We ran PBE+U on Ca2 Co1 Ga1 O5 (space group Ima2) and found that its largest spin moment on one atom is 2.940 μB.

When Al2 La1 O6 Y1 (space group Imm2) (+1% equibiaxial strain in (001)) is calculated with DFT (r2SCAN), the calculated band gap is 4.75 eV.

When a sheet of ordered ZrPCl0.5Br0.5 (-1% in-plane biaxial strain) is calculated with DFT (PBEsol) (remark: doubtful), the work function is 4.04 eV.

We ran BLYP on Li3TaO4 (space group Pmn21) and found that its formation energy is -2.73 eV per atom.

We ran HSE03 on Cs2AgYBr6 (space group Fm-3m) and found that its calculated smallest direct gap is 4.816 eV.

When B1 Ga6 Si2 (space group P-62m) is calculated with DFT (r2SCAN), the formation energy is 0.44 eV per atom.

When antiperovskite La3AlC (+1.5% equibiaxial strain in (001)) is calculated with PBE+D3(BJ), the density of states within about 0.2 eV of the Fermi level is 0.721 states/eV per atom, the energy relative to the unstrained cell is 4.523 meV/atom and the mean in-plane stress, positive in tension is 1.758 GPa.

When Co2 Ni1 Pt1 (space group Cmmm) is calculated with MACE-MPA-0 (machine-learned potential) (remark: without LO-TO splitting), the highest zone-center phonon frequency is 250 cm⁻¹.

When C1 Li4 Sr1 Te1 (space group R3m) (3 GPa) is calculated with r²SCANh, the calculated smallest direct gap is 1.230 eV.

We ran DFT (PBEsol) on Co2 Fe3 Ni1 (space group Cmmm) (+3% uniaxial strain parallel to [100]) and found that its density of states within about 0.2 eV of the Fermi level is 1.074 states/eV per atom, its spin polarisation near the Fermi level is -74.28 %, its largest spin moment on one atom is 2.682 μB, its energy relative to the unstrained cell is 3.117 meV/atom and its uniaxial stress, positive in tension is 1.815 GPa.

When Li1 S2 Sc1 (space group R-3m) (-1% equibiaxial strain in (0001)) is calculated with DFT (PBEsol), the lattice constant a is 3.610 Å, the lattice constant c is 18.09 Å, the density is 2.832 g/cm³, the mean distance to the nearest neighbour is 2.560 Å, the shortest distance from Li to its first shell of neighbours is 2.597 Å and the longest distance from Li to its first shell of neighbours is 2.597 Å. As measured, unstrained Li1 S2 Sc1 (α-NaFeO2 type, R-3m) has a = 3.687, c = 18.318 Å.

We ran Stillinger-Weber (force field) on ordered HgS0.5Te0.5 (space group P3m1) and found that its bulk modulus is 51 GPa.

We ran DFT (LDA) on Ge2 Si6 W3 Zr5 (space group Pmm2) (remark: doubtful: it includes the strain energy of another functional's geometry) and found that its formation energy is -0.32 eV per atom.

We ran DFT (r2SCAN) on KYSn2O6 (space group P4/mmm) and found that its calculated smallest direct gap is 3.106 eV.

When N4 Si2 Zr1 (space group Pm) (+1% uniaxial strain parallel to [100]) is calculated with DFT (PBE), the longest distance from Si to its first shell of neighbours is 1.856 Å and the mean transverse strain is -0.219 %.

When wurtzite magnesium selenide (+1.8% [0001]/[11-20] shear strain) is calculated with DFT (PBEsol), the mean distance to the nearest neighbour is 2.567 Å, the shortest distance from Mg to its first shell of neighbours is 2.567 Å and the longest distance from Mg to its first shell of neighbours is 2.576 Å.

We ran DFT (PBEsol) on Ca1 O8 Ta2 Zr1 (space group C2) and found that its shortest distance from Zr to its first shell of neighbours is 2.137 Å and its longest distance from Zr to its first shell of neighbours is 2.366 Å.

We ran rev-vdW-DF2 on a sheet of SnTe2 (remark: without LO-TO splitting) and found that its highest zone-center phonon frequency is 159 cm⁻¹.

We ran PET-OMAD-S (machine-learned potential) on Rb2SbNbO6 (space group Fm-3m) and found that its lowest optical phonon at the zone centre (negative if imaginary) is 139.3 cm⁻¹.

We ran PET-MAD-S 1.6 (machine-learned potential) on Ba1 F4 Hg1 (space group R-3m) and found that its bulk modulus is 72 GPa.

When KScSn2O6 (space group Pmm2) is calculated with DFT (PBEsol), the calculated band gap is 1.57 eV.

We ran DFT (PBEsol) on Zr2CuZnSi4 (space group P-4m2) and found that its density is 5.758 g/cm³, its mean distance to the nearest neighbour is 2.567 Å, its lattice constant a is 3.681 Å, its lattice constant c is 9.016 Å and its mean distance from the Zr site to its 12 nearest neighbours is 2.843 Å.

When Al1 Sn1 (space group Pm-3m) is calculated with DFT (r2SCAN) (remark: doubtful: it includes the strain energy of another functional's geometry), the energy relative to the C2/m structure is 112.5 meV/atom.

We ran MACE-MPA-0+D3(BJ) (machine-learned potential) on S2 Sb2 Te1 (space group I41md) (remark: doubtful: it relaxed to a cell whose proportions differ from the given one's by over 8%) and found that its formation energy is -0.10 eV per atom.

We ran DFT (LDA) on half-Heusler ScNiSb (remark: doubtful: the gap is so narrow that the bands may be inverted) and found that its mean electron effective mass is 0.80 electron masses.

We ran vdW-DF-cx on CuSn3O4 (space group P4mm) (+1% biaxial strain in the (001) plane) and found that its volume is 16.5 Å³ per atom.

When α-molybdenum(IV) telluride (-2% equibiaxial strain in (0001)) is calculated with DFT (LDA), the energy relative to the unstrained cell is 10.70 meV/atom and the mean in-plane stress, positive in tension is -3.567 GPa.

We ran vdW-DF2 on Mg1 S2 Sn1 (space group P-6m2) and found that its hole mass (harmonic mean over directions) is 2.094 m_e.

When Zr2VRu3Si3 (space group Amm2) (-4.5% uniaxial strain along [100], other dimensions held) is calculated with DFT (PBEsol), the mean distance to the nearest neighbour is 2.468 Å, the shortest distance from Zr to its first shell of neighbours is 2.689 Å and the longest distance from Zr to its first shell of neighbours is 2.931 Å.

When Co2GeSi (space group Pmn21) is calculated with DFT (PBE), the volume is 12.4 Å³ per atom.

We ran HSE03 on a sheet of Bi2ScSbTe6 (remark: doubtful) and found that its ionization potential is 5.23 eV.

We ran DFT (PBE) on Li3 Mn1 (space group P4/mmm) and found that its formation energy is 0.26 eV per atom.